Crystal  Space group  System  Functional  Remark  ΔEf [eV atom⁻¹]
C3 In5 N1  P6_3mc  -  DFT-HSE06  doubtful: it includes the strain energy of another functional's geometry  0.78
Np1 O5 S1  -  isolated sheet  DFT-PBEsol  -  -2.02
thortveitite-type Sc2Si2O7  -  -  vdW-DF-cx  doubtful: it includes the strain energy of another functional's geometry  -3.31
ordered Sn0.5Ge2.5C  Pmm2  -  DFT-PBEsol  -  0.44
C3 Nb2 Ta4  P3m1  -  r²SCAN+rVV10  -  -0.70
As1 O6 P2 Tl1  P2_1  -  DFT-r2SCAN  doubtful: it includes the strain energy of another functional's geometry  -1.61
CdRhF6  R-3  -  DFT-r2SCAN  -  -2.01
Mo3Co3Pt2  Pmm2  -  SevenNet-l3i5 (machine-learned potential)  -  -0.06
O6 Ru1 Sc1 Sr2  P4/mmm  -  DFT-r2SCAN  -  -2.63
Ge4 Hf1 Ni6  P-6m2  -  DFT-PBEsol  -  -0.47
Ca1 Cs2 O4 Sn1  P1  -  DFT-PBEsol  -  -1.91
AgAlSe2O8  C2/m  -  SevenNet-0+D3(BJ) (machine-learned potential)  -  -1.11